DFT results

Formula; Symmetry; Functional; Permittivity at 633 nm (ε1); Permittivity at 633 nm (ε2)
3R-Nb2CS2; -; r2SCAN+rVV10; 9.8; 5.5
Ca2Mg3Pd4; Cmce; r2SCAN; -9.5; 11